According to DFT (LDA), H$_{7}$OZr$_{4}$ [P-43m, cubic] (remark: doubtful) has a density of electronic states g(E) within roughly 0.4 eV on either side of the Fermi level of 0.294 states/eV per atom.